DFT results

crystal & symmetry & method & remark & maximum zone-center phonon frequency (no LO-TO splitting) [cm-1] \\
\hline
Cs$_{2}$I$_{6}$LiSb & #225 & PBEsol & without LO-TO splitting & 200 \\
AsNbO$_{8}$Sr$_{4}$ & #12 & SevenNet-l3i5 (machine-learned potential) & without LO-TO splitting & 639 \\